| formula | method | remark | energy of the segregated solute minus that at its most stable site in bulk Mo [eV] |
|---|---|---|---|
| diffusion of silver along the Σ3 (112)[1-10] symmetrical tilt grain boundary in body-centered cubic molybdenum | RPBE | the same calculation in r2SCAN missed its lab check | -0.35 |